formula; space group; case; functional; remark; result
monoclinic hafnium(IV) oxide; P2_1/c; V_O–Nb_Hf complex, O site surrounded by 3 Hf atoms averaging 2.08 Å away, m_tot(q = +3) = 0 μB, m_tot(q = +2) = 1 μB; DD-r2SCAN; the pair isn't bound at some charges; "mass-weighted displacement ΔQ between the charge states (+3/+2) 2.35 amu^½ Å; largest displacement of an atom between the charge states (+3/+2) 0.21 Å"
beta-trisilicon tetranitride; -; Ag_Si, total magnetic moment 4 μB for q = +1 and 3 μB for q = 0; HISS; the spin is unsure; "mass-weighted displacement ΔQ between the charge states (+1/0) 1.48 amu^½ Å; largest displacement of an atom between the charge states (+1/0) 0.10 Å"